Calculated properties

| Crystal | Case | Method | Remark | Barrier height referenced to the adsorbed state [eV] | Apparent barrier referenced to separated reactants [eV] | Backward barrier from the adsorbed products [eV] | Energetic span δE, max(E_j − E_i) with state j after state i, desorption included [eV] |
|---|---|---|---|---|---|---|---|
| α-cristobalite SiO2(101) terminated by 4.9 non-geminal single silanol groups per nm² | reaction O-V(NMe2)3* + H2O → O-V(NMe2)2(OH)* + HNMe2 (co-reactant's ligand exchange; following O-H* + V(NMe2)4 → O-V(NMe2)3* + HNMe2; the grafted V is bonded to one O of the surface), A = 1.63 nm² per surface cell | HSE06-D3(BJ)//r2SCAN+rVV10 | r2SCAN+rVV10 missed its lab check on barriers; the reference surface isn't in its lowest form; the reference surface relaxed to a lower form | 0.37 | -0.16 | 0.58 | 0.61 |